[LDA on rescaled PBEsol geometries] Ni in Fm-3m, type A step (close-packed edge, {100}-type riser) between (111) terraces, vicinal model: unreconstructed (557), single-height steps, terrace width = 12.0 Å (remark: such dipoles came out smaller than the few measured ones): dipole moment per step-edge period μ_step (positive for a work function decrease) = 0.135 D
[RPBE on rescaled PBEsol geometries] Pt in Fm-3m, type A step (close-packed edge, {100}-type riser) between (111) terraces, vicinal model: unreconstructed (112), single-height steps, terrace width = 6.4 Å (remark: such dipoles came out smaller than the few measured ones): dipole moment per step-edge period μ_step (positive for a work function decrease) = 0.025 D